Crystal  System  Method  Remark  Result
the gas-phase ligand exchange CuI + SiH2Cl2 → CuCl + SiH2ClI  -  ωB97X-D3(BJ)  -  r_Cu–Cl (new bond in product 1) 2.08 Å; Mayer bond index for the Cu-Cl bond formed in the first product 0.94; partial atomic charge (Hirshfeld) on Cu in product 1 0.42 e; newly formed Si–I bond distance in product 2 2.41 Å; Mayer bond order of the new Si-I bond in the second product 1.18; net charge on Si in the second product from Hirshfeld population analysis 0.30 e
gas-phase protolysis Cu(dmap)2 + HCl → Cu(dmap)Cl + Hdmap  Hdmap: 1-dimethylamino-2-propanol, dmap: 1-dimethylamino-2-propoxide  ωB97X-D3(BJ)  -  r_Cu–Cl (new bond in product 1) 2.14 Å; Mayer bond index for the Cu-Cl bond formed in the first product 0.95; partial atomic charge (Hirshfeld) on Cu in product 1 0.57 e; newly formed H–O bond distance in product 2 0.97 Å; Mayer bond order of the new H-O bond in the second product 0.96
silyl-transfer reaction CuCl + SiH₂Cl₂ → Cu(SiHCl₂) + HCl in the gas phase  -  ωB97X-D3(BJ)  -  length of the reacting Cu–Cl bond in the first reactant 2.08 Å; first-reactant Mayer bond order for the Cu–Cl bond that undergoes reaction 0.94; q_Hirshfeld(Cu) in the first reactant 0.42 e; R_H–Si (reacting bond in reactant 2) 1.47 Å; Mayer bond index for the H-Si bond that reacts in the second reactant 0.94
gaseous CuCl(C2Me2)  name: (2-butyne)chlorocopper  ωB97X-D3(BJ)  -  Cu–Cl interatomic distance 2.099 Å; r(Cu-C) (center to ligand) 2.038 Å; C2Me2-Cu-Cl angle 180 degrees
metathesis reaction CuCl + AlH₃ → CuH + AlH₂Cl in the gas phase  -  ωB97X-D3(BJ)  -  length of the reacting Cu–Cl bond in the first reactant 2.08 Å; first-reactant Mayer bond order for the Cu–Cl bond that undergoes reaction 0.94; q_Hirshfeld(Cu) in the first reactant 0.42 e; R_Al–H (reacting bond in reactant 2) 1.59 Å; Mayer bond index for the Al-H bond that reacts in the second reactant 0.95; Hirshfeld atomic charge q(Al) in the second reactant 0.49 e
silyl-transfer reaction CuCl + Si₂Cl₆ → Cu(SiCl₃) + SiCl₄ in the gas phase  -  ωB97X-D3(BJ)  -  length of the reacting Cu–Cl bond in the first reactant 2.08 Å; first-reactant Mayer bond order for the Cu–Cl bond that undergoes reaction 0.94; q_Hirshfeld(Cu) in the first reactant 0.42 e; second-reactant Si-Si bond length for the bond that reacts 2.31 Å; Si–Si Mayer BO (reacting bond of reactant 2) 0.90; q_Hirshfeld(Si) at the reaction site in reactant 2 0.24 e
transition state of the gas-phase abstraction CuCl + H → Cu + HCl  doublet PES  ωB97X-D3(BJ)  -  r(Cu–Cl) for the bond being broken 2.31 Å; Cu-Cl Mayer bond order (breaking bond) 0.57; r_H–Cl (forming bond) 1.68 Å; H–Cl Mayer bond order (forming bond) 0.38
the gas-phase ligand exchange CuCl + SiH2Cl2 → CuH + SiHCl3  -  ωB97X-D3(BJ)  -  length of the reacting Cu–Cl bond in the first reactant 2.08 Å; first-reactant Mayer bond order for the Cu–Cl bond that undergoes reaction 0.94; q_Hirshfeld(Cu) in the first reactant 0.42 e; R_Si–H (reacting bond in reactant 2) 1.47 Å; Mayer bond index for the Si-H bond that reacts in the second reactant 0.94; Hirshfeld atomic charge q(Si) in the second reactant 0.35 e
gas-phase silylation TS for CuCl + Si₂Cl₆ → Cu(SiCl₃) + SiCl₄  reaction path with 2S+1 = 1  ωB97X-D3(BJ)  -  r(Cu–Cl) for the bond being broken 2.12 Å; Cu-Cl Mayer bond order (breaking bond) 0.80; Si···Si distance (breaking bond) 3.41 Å; Mayer bond order of the scissile Si–Si bond 0.11; r_Cu–Si (forming bond) 2.23 Å; Cu–Si Mayer bond order (forming bond) 0.83
gaseous CuCl(NMe3)⁻  doublet, anion of: chloro(trimethylamine)copper  ωB97X-D3(BJ)  the ion is at best metastable  Cu–Cl interatomic distance 2.287 Å; Cu–N interatomic distance 2.311 Å; ∠Cl–Cu–N 98 deg
gaseous CuCl(OH)⁺  triplet, cation of: chloro(hydroxo)copper  ωB97X-D3(BJ)  a ground state's spin is unsure  Cu–Cl interatomic distance 2.076 Å; Cu–O interatomic distance 1.821 Å; ∠Cl–Cu–O 173 deg
reactant complex (RC) for the ligand-exchange reaction CuCl + AlH(CH₃)₂ → CuH + Al(CH₃)₂Cl in the gas phase  spin singlet  ωB97X-D3(BJ)  -  copper–chlorine distance for the bond that the reaction cleaves 2.22 Å; Cu-Cl Mayer bond order (bond broken by the reaction) 0.59; aluminum–hydrogen distance for the bond that the reaction cleaves 1.58 Å; Al-H Mayer bond order (bond broken by the reaction) 0.95; Cu–H distance (bond formed in the reaction) 3.38 Å; MBO of the Cu–H bond that forms in the reaction 0.00